PBEsol run on one Co atom adsorbed on Si(111) with each topmost Si atom capped by a single Cl (remark: the same calculation in r2SCAN+rVV10 missed its lab check on metal adatoms; the adatom is metastable, as it's lower once it enters or rearranges the surface; it lies within the top layers, so is no ordinary adatom) finished: energy change on adsorbing an isolated atom on the surface (negative if bound) = -4.678 eV
LAK on r²SCAN geometries run on F-doped β-Ga2O3 (C2/m, 1.11% of O sites substituted, 6.3×10²⁰ cm⁻³), periodic array of neutral dopants, site beside 3 Ga (1 of them tetrahedral), at the undoped r2SCAN lattice, site symmetry m, no spin-orbit coupling (remark: the same calculation in HSE06 missed its lab check; another form is close in energy, and other methods may prefer it) finished: calculated ΔEg (undoped host, same electron density, jellium background) = -0.003 eV, increase in the absorption threshold energy on adding the same number of electrons to the undoped host in jellium = 0.826 eV, optical effective mass of the undoped host with the same number of electrons added in a jellium background = 0.393 m₀, unscreened free-carrier plasma energy of the undoped crystal with as many electrons and a uniform neutralising background = 1.49 eV
HSE06 on r²SCAN+rVV10 geometries run on Nb in place of Ti at the 180° domain wall on (100) in tetragonal BaTiO3, with a and b clamped to SrTiO3, charge +1, defect at (0.5, 0.5, 0.5) of the non-polar parent's cell, one defect per 65 Å² of wall, wall moving held flat (remark: not checked against measurements; may not be converged with the cell's length) finished: domain-wall propagation barrier in the absence of the defect, at equal wall area = 0.413 eV
harmonic transition-state theory on rev-vdW-DF2 run on the reaction HCOOH* → HCOO* + H* on Mo(110) precovered with 2.3 (Cp) per nm², 1.75 nm² cell (remark: this method missed its lab check on clean surfaces' barriers) finished: log10(kf/s⁻¹) at 200 °C = 9.3, log10(kf/s⁻¹) at 300 °C = 9.9, log10(kf/s⁻¹) at 400 °C = 10.3, log10 of the reverse rate constant in s⁻¹ at 300 °C, per site at unit coverages = -2.0